DFT results

Crystal, Space group, System, Theory, Remark, E_surf [J m⁻²]
ordered HgSe₀.₆Te₀.₄, Imm2, "(010) surface, 11.1-Å-thick slab", DFT (r2SCAN), -, 0.22
Cd₂ZnBe₃Se₃Te₃, P31m, "(10-10) surface, 18.3-Å-thick slab", PET-MAD-S 1.6+D3(BJ) (machine-learned potential), -, 0.46
AlZn₅Ag₄, P4/mmm, "(110) surface, 7.9-Å-thick slab", DFT (r2SCAN), -, 1.06
SnTiZr, P-62m, "(10-10) surface, 12.9-Å-thick slab", DFT (r2SCAN), -, 2.00
Zr₂N₂O, C2/m, "(001) surface, 12.2-Å-thick slab", hybrid DFT (HSE06), -, 0.88
Au₂GeBi₂, P-1, "(010) surface, 12.0-Å-thick slab", DFT (PBEsol), -, 0.64
TaSn2, P6222, "(0001) surface, 12.3 Å film", DFT (PBEsol), -, 1.42
CoV, P63/mmc, "(10-10) surface, 8.1 Å film", CHGNet 0.3.0 (machine-learned potential), -, 1.90
CoMgO₃, R-3, "(0001) surface, 13.5-Å-thick slab", r2SCAN+rVV10, doubtful: it includes the strain energy of another functional's geometry, 1.27
TaTi₂Hf₃N₆, C2/m, "(010) surface, 4.7-Å-thick slab", PET-MAD-S 1.6 (machine-learned potential), -, 2.92
PbSrSe₂, R-3m, "(11-20) surface, 4.4-Å-thick slab", DFT (r2SCAN), -, 0.41
CdTl₂GeS₄, I-42m, "(100) surface, 11.5-Å-thick slab", DFT (LDA), doubtful: it includes the strain energy of another functional's geometry, 0.30
Zn₂AuMg, I-4m2, "(100) surface, 10.1-Å-thick slab", r2SCAN+SOC, doubtful: it includes the strain energy of another functional's geometry, 1.03
VCs₂OF₅, I4mm, "(100) surface, 12.4-Å-thick slab", DFT (PBEsol), -, 0.12
PtCaH₄, Immm, "(100) surface, 9.6-Å-thick slab", DFT (r2SCAN), -, 0.64
TaInO₃, C2/m, "(110) surface, 12.5-Å-thick slab", DFT (LDA), doubtful: it includes the strain energy of another functional's geometry, 0.69
Zn₃ZrY₂, P-3m1, "(10-10) surface, 12.6-Å-thick slab", HISS, doubtful: it includes the strain energy of another functional's geometry, 1.40
Ni3Ge, I4/mmm, "(100) surface, 7.2 Å film", rev-vdW-DF2, doubtful: it includes the strain energy of another functional's geometry, 2.07
Ag₂GeTe₃, Cmc2₁, "(010) surface, 11.4-Å-thick slab", r2SCAN+D3(BJ)-ATM, -, 0.28
PtRu₃GeSi₃, P4mm, "(110) surface, 6.3-Å-thick slab", DFT (PBEsol), -, 1.27
Au₂RhY, I-4m2, "(100) surface, 6.2-Å-thick slab", hybrid DFT (HSE06), doubtful: it includes the strain energy of another functional's geometry, 1.39
W₃NbTa₂, Cmmm, "(010) surface, 6.8-Å-thick slab", r2SCAN+D3(BJ), doubtful: it includes the strain energy of another functional's geometry, 3.55
Mg3BN3, P63/m, "(0001) surface, 8.9 Å film", DFT (r2SCAN), -, 0.78
MoTiSi, Pnma, "(001) surface, 12.0-Å-thick slab", DFT (PBEsol), -, 2.63